amorphous SiO₂ layer between (0001)-oriented ruthenium electrodes with an additional 1.1 oxygen atoms per square nanometre, model's 45 Ru atoms bonded to twelve Ru in the electrode in a stack by PBEsol on r2SCAN geometries (remark: atoms' shifts narrowly missed their lab check; one small model of the interface) → mean initial-state Ru 3d BE shift vs. the mean BE inside the electrode 0.10 eV, minimum initial-state Ru 3d core-level shift relative to the mean line inside the electrode -0.03 eV, highest Ru 3d binding energy shift in the initial-state approximation, relative to the average binding energy in the electrode interior 0.20 eV